Simulation summary

Formula	Symmetry	Method	Remark	Result
trigonal SnS₂ (0001)/hexagonal MoS₂ (0001)	-	r²SCAN+rVV10	-	interface separation energy 0.267 J/m^2; minimum distance across the interface d_min 3.45 Å; interface dipole -0.0387 eV
rhombohedral Al₂O₃ (01-12) with a Mn5Si3-type Ti₅Si₃ (10-10) overlayer	-	r²SCAN+rVV10 with HSE06 band edges	this method failed a lab check: a barrier's change between two metals on one substrate	ΦBn 3.10 eV; ΦBp 5.10 eV
scheelite-type CaZnF₄ (101)/tetragonal CuGaS₂ (101)	-	r²SCAN+rVV10	-	interface separation energy 1.03 J/m^2; minimum distance across the interface d_min 1.85 Å; interface dipole -0.137 eV
Fm-3m Pt(110) on Pnma NdGaO3(001)	-	r²SCAN+rVV10	-	minimum distance across the interface d_min 2.00 Å; interface dipole 0.144 eV
trigonal CaZn₂As₂ (0001)/t-ZrO₂ (101)	-	r²SCAN+rVV10	-	interface separation energy 0.745 J/m^2; minimum distance across the interface d_min 2.01 Å; interface dipole 0.396 eV
WSi2 on InAlAs2(110)	-	r²SCAN with HSE06 band edges	this method failed a lab check: a barrier's change between two contacts on one III–V crystal; this method failed a lab check: a barrier's change between two nitrides or other such compounds on Si or Ge	ΦBn 0.403 eV; ΦBp 0.957 eV
Gd₃Si₅ on ZnSe (001)	-	r²SCAN with HSE06 band edges	this method failed a lab check: a barrier's change between two contacts on one III–V crystal; this method failed a lab check: a barrier's change between two nitrides or other such compounds on Si or Ge; 4f levels left out	ΦBn 0.805 eV; ΦBp 1.49 eV
Mn₂FeB₂	I-4m2, No. 119	r²SCAN	-	in-plane strain for the best match to the MgO(001) substrate without symmetry breaking 1.4 %; minimal coincident interface area (MCIA) with MgO(001) at 2% tolerance 9 Å²; in-plane strain for the best simple symmetry-conserving match to (001)-oriented MgO 1.4 %; epitaxial strain on MgO(001) (best simple match) 1.4 %